Q: What does DFT-HSE06 give for the Ti adatom on freestanding 1L-WSe<sub>2</sub> (2H, biaxial strain ε = +4%) (remark: a charge is only barely stable)?
A: The favored charge state with the Fermi energy at the gap centre is 1 e, the most positive thermodynamically stable charge is 2 e and the most negative stable charge state is 0.00 e.

Q: What does r2SCAN+rVV10 give for a single Cl atom adsorbed on free-standing puckered GeSe monolayer?
A: The favored charge state with the Fermi energy at the gap centre is -1 e.

Task: estimate the DFT-HSE06 result for an adsorbed Ni atom on an isolated single layer of 2D antimony in the buckled honeycomb phase.
Answer: favored charge state with the Fermi energy at the gap centre 0.00 e and one and only stable charge state 0.00 e

Q: What does rev-vdW-DF2 give for Al on P's site in free-standing monolayer phosphorene?
A: The favored charge state with the Fermi energy at the gap centre is 0.00 e.

Q: What does r2SCAN+rVV10 give for free-standing 1T-HfS<sub>2</sub> ML with NO in place of one S atom?
A: The favored charge state with the Fermi energy at the gap centre is -1 e.

Task: estimate the rev-vdW-DF2 result for interstitial Mn inside the layer in free-standing monolayer 2H-MoTe2.
Answer: favored charge state with the Fermi energy at the gap centre 0.00 e

Q: What does DFT-HSE06 give for a freestanding 2H-phase WS<sub>2</sub> monolayer with one S atom replaced by P under 4% in-plane biaxial tension?
A: The favored charge state with the Fermi energy at the gap centre is -1 e, the most positive thermodynamically stable charge is 0.00 e and the most negative stable charge state is -1 e.

Task: estimate the r2SCAN+rVV10 result for free-standing 1T-HfSe<sub>2</sub> monolayer with As at the Se site.
Answer: favored charge state with the Fermi energy at the gap centre -1 e